DFT results

[r²SCAN] monoclinic GaAl5P4As2 [Cm], neutral As vacancy defect (next to 2 Al and 2 Ga), 36-atom supercell: mean outward shift of the defect site's first shell of neighbours = -0.215 Å, largest shift of a host atom = 0.294 Å
[GGA-PBEsol] Pb2Sn2S3Se [P4mm]: lowest optical phonon at the zone centre (negative if imaginary) = -39.92 cm⁻¹
[r²SCAN] tetragonal BaLa2Zn3 [P4/mmm], (110) surface, 10.7 Å thick film (remark: doubtful): density of states within about 0.2 eV of the Fermi level = 0.780 states/eV per atom
[r²SCAN] tetragonal InGaWO6 [P-421m], (100) surface, 4.7 Å thick film: electron affinity = 5.1 eV
[r²SCAN] orthorhombic Ti6RhCu [Fmmm]: lattice constant a = 6.057 Å, lattice constant b = 6.059 Å, lattice constant c = 13.69 Å
[HSE] tetragonal ZrMnGe [I4/mmm]: theoretical band gap = 0.0 eV
[GGA-PBEsol] PdPtAg2O4 [P2/m]: volume = 13 Å³/atom
[r²SCAN] monoclinic ordered Sn0.5Si0.4Ge0.1 [Cm]: volume = 27 Å³/atom